compound  space group  system  functional  remark  result
HfO₂(1̄11) (monoclinic, hydroxylated, terminal OH 2.3/nm², bridging OH 2.3/nm²)  -  band of the symmetric Mo-O stretch of O bonded to Hf and Mo (one mode per cell) at the reacting site after the step O-MoO2Cl* + H2O → O-MoO2(OH)* + HCl (earlier: MoO2Cl2 binds at O-H and loses Cl as HCl), 1.3 nm² cell  r²SCAN+rVV10  not checked against measurements; the product may have lower forms  IR intensity per cell with the field normal to the surface 30 km/mol
Al4 As1 Sb3  P4̄3m  Pb_Al, an ordered alloy  G₀W₀@r²SCAN + r²SCAN+rVV10 relaxation energies  spin-orbit coupling matters here, and is left out; a charge may not be stable; not converged with the cell's size; not checked against measurements  E(0/−1) - E_VBM 1.41 eV